CuAlGeS4 [I-4], F-for-S substitution
functional: r2SCAN with HSE06 band edges
transition level above valence band (+1/0): 1.18 eV
transition level below conduction band (+1/0): 1.80 eV
transition level above valence band (0/-1): 1.56 eV
transition level below conduction band (0/-1): 1.41 eV

zinc-blende indium phosphide, defect pair of a P-on-In antisite defect and a Be-for-In substitution
functional: DFT (r2SCAN)
transition level above valence band (+1/0): 0.84 eV
transition level above valence band (0/-1): 1.03 eV